Calculated properties

Within hybrid DFT (HSE06), Cs₃NaAu₂As₂ (space group Pm) is found to have a calculated energy band gap of 1.31 eV.

YAcBi2O6 (space group R3) was studied in hybrid DFT (HSE06), where its calculated energy band gap equals 4.22 eV.

Cs₂Ce(BO₃)₂ (space group R3̄m) was studied in hybrid DFT (HSE06), where its calculated energy band gap equals 3.08 eV.

KMnRuO₆ (space group P312) was studied in hybrid DFT (HSE06), where its calculated energy band gap equals 1.78 eV.

CaHgCl₂ (space group R3̄m) was studied in hybrid DFT (HSE06), where its calculated energy band gap equals 3.53 eV.

Within GW (G₀W₀@r²SCAN), Mg(H₂PO₄)₂·2H₂O (space group P2₁/c) is found to have a calculated energy band gap of 9.57 eV.

C₁₁H₁₅Cl₂NO₂ (space group P2₁) was studied in hybrid DFT (HSE06), where its calculated energy band gap equals 5.18 eV.

AgCuNp₂O₈ (space group P1̄) was studied in hybrid DFT (HSE06), where its calculated energy band gap equals 1.86 eV.